DFT results

amorphous InGaZnO4, Zn atom (neighbours O at 1.96, 1.96 and 2.04 Å; H at 1.63 Å; nearest metal Zn at 2.96 Å; 1.63 Å from the defect) at interstitial H (charge -1; as H on metal; nearest metals Zn at 1.6 Å, Zn at 1.7 Å, In at 3.2 Å, In at 3.2 Å and Ga at 3.3 Å)
functional: HSE06 on r²SCAN geometries
remark: such values missed their lab check; a learned potential made the glass; usually not the lowest form at this charge; the sign means little, as η is near 1
C_Q (e²qQ/h) of ⁶⁷Zn: 14.3 MHz
η (EFG): 0.86